DFT results

triclinic AlPS2Se2 (P1, No. 1) was studied in r2SCAN meta-GGA, where its formation enthalpy equals -0.6 eV atom⁻¹.
Within optPBE-vdW, tetragonal Ba2MgCd4Al3 (P-4m2, No. 115) is found to have a calculated bandgap energy of 0.0 eV.
trigonal WNbSi4C6 (P3m1, No. 156) was studied in SevenNet-0 (machine-learned potential), where its formation enthalpy equals -0.1 eV atom⁻¹.
Within r2SCAN meta-GGA, cubic WMnFeGa (F-43m, No. 216) is found to have a volume of 12 Å3/atom.
tetragonal V4GaPb (P4/mmm, No. 123) was studied in PET-MAD-S 1.6 (machine-learned potential), where its C44 equals 83.87 GPa, its ν (Hill average) equals 0.299, its speed of sound (longitudinal, polycrystalline) equals 5.053 km/s, its aggregate shear-wave velocity VS equals 2.703 km/s and its θD from the mean sound velocity equals 362.7 K.
Within LDA+U, CsKUBr6 (F-43m) is found to have a largest atomic spin magnetic moment of 1.961 μ_B.
orthorhombic Mg2AgBr5 (Cmcm, No. 63) was studied in HSE06 hybrid DFT, where its calculated minimum direct energy gap equals 3.766 eV.
orthorhombic K2PdTe2 (Cmc2_1, No. 36) was studied in HSE06 hybrid DFT, where its calculated bandgap energy equals 1.6 eV.